Computed values

Q: What does PBE give for ordered CoGe0.125Si0.875 (space group Pm)?
A: The density ρ is 6.482 g/cc, the avg. NN distance rNN is 2.289 angstrom, the lattice parameter a is 5.357 angstrom, the b-axis length is 2.943 angstrom, the c lattice constant is 12.04 angstrom and the angle β between the conventional lattice vectors a and c is 90.08 degrees.

Q: What does PBEsol give for Ga2AlSb3 (space group I-4m2)?
A: The density ρ is 5.102 g/cc, the avg. NN distance rNN is 2.653 angstrom, the lattice parameter a is 4.341 angstrom, the c lattice constant is 18.37 angstrom and the mean distance d_avg of the 4 nearest atoms from the Sb site is 2.656 angstrom.

Q: What does PBEsol give for V2Si3C5 (space group P3m1)?
A: The density ρ is 3.789 g/cc, the avg. NN distance rNN is 1.898 angstrom, the lattice parameter a is 3.097 angstrom, the c lattice constant is 12.99 angstrom and the mean distance d_avg of the 4 nearest atoms from the V site is 1.951 angstrom.

Q: What does PBEsol give for RuCo2 (space group I4/mcm)?
A: The density ρ is 9.701 g/cc, the avg. NN distance rNN is 2.238 angstrom, the lattice parameter a is 5.645 angstrom, the c lattice constant is 4.705 angstrom and the mean distance d_avg of the 10 nearest atoms from the Ru site is 2.460 angstrom.

Q: What does PBEsol give for Mg3Ag2S4 (space group P-43m)?
A: The density ρ is 3.534 g/cc, the avg. NN distance rNN is 2.514 angstrom, the lattice parameter a is 5.808 angstrom and the mean distance d_avg of the 5 nearest atoms from the S site is 2.515 angstrom.

Task: estimate the PBE result for Pb3Si5 (space group R3m).
Answer: density ρ 5.646 g/cc, avg. NN distance rNN 2.512 angstrom, lattice parameter a 4.285 angstrom, c lattice constant 42.27 angstrom and mean distance d_avg of the 4 nearest atoms from the Pb site 2.728 angstrom

Task: estimate the PBEsol result for PbGe (space group I-4m2).
Answer: density ρ 9.316 g/cc, avg. NN distance rNN 2.917 angstrom, lattice parameter a 5.615 angstrom, c lattice constant 3.164 angstrom and mean distance d_avg of the 6 nearest atoms from the Pb site 2.999 angstrom

Q: What does PBEsol give for HfZrS4 (space group P-4m2)?
A: The density ρ is 5.546 g/cc, the avg. NN distance rNN is 2.526 angstrom, the lattice parameter a is 4.349 angstrom, the c lattice constant is 6.298 angstrom and the mean distance d_avg of the 8 nearest atoms from the Zr site is 2.699 angstrom.